DFT results

LiTe [P42/mnm, #136], non-spin-polarized
functional: r²SCAN+rVV10
ρ: 3.77 g/cm³
atomization energy per atom: 2.86 eV/atom

LiPdBe [P4mm]
functional: DFT-r2SCAN
bulk modulus B: 50 GPa

ScMnCoNi [F-43m, #216]
functional: DFT-r2SCAN
average volume per atom: 14 Å³/atom

NiFe3O5F [P21/c, #14]
functional: r²SCAN+U
heat of formation: -1.7 eV/atom

VO2 [Pnma, #62]
functional: DFT-PBE
heat of formation: -2.2 eV/atom
observed: VO2 (P21/c): formation enthalpy = -172 kcal/mol (298 K)

o-DyMnO3
functional: r²SCAN+U
remark: 4f moments left out
net spin moment: 0.8 μB/atom

Na3VSe4 [I-43m, #217]
functional: r²SCAN+rVV10
ρ: 3.76 g/cm³
energy above the lowest-energy combination of other phases: 9 meV atom⁻¹
atomization energy per atom: 3.46 eV/atom

La2MnPtO6 [P21/c, #14]
functional: r²SCAN+U
net spin moment: 0.0 μB/atom

LiVN2 [Pna21, #33]
functional: DFT-HSE06
calculated E_g: 2.3 eV

Na2Gd2MgS5 [Cmcm, #63]
functional: DFT-PBE
largest site-resolved magnetic moment: 6.88 Bohr magnetons
magnetization: 0.00 T
energy gain of the FM state over the most stable alternative spin configuration: -4.5 meV per magnetic atom

double perovskite Ba2YUO6
functional: r²SCAN+U
average volume per atom: 17 Å³/atom

BeGaReO6 [P21, #4]
functional: DFT-r2SCAN
ρ: 4.83 g/cm³
energy above the lowest-energy combination of other phases: 44 meV atom⁻¹
atomization energy per atom: 5.51 eV/atom